Calculated properties

## TaP [I41md], free-standing 3.04 nm thick (112) film, 28 atomic layers, unlike faces with the top one Ta-terminated, 300 K, current along [1-10], by projection on atomic spheres
DFT (r2SCAN) results
remark: magnetic here, unlike the bulk, perhaps spuriously; functionals differ widely on its moments
fraction of the ballistic conductance carried by surface states (more than 75% of their weight within 5 Å of the surface): 55 %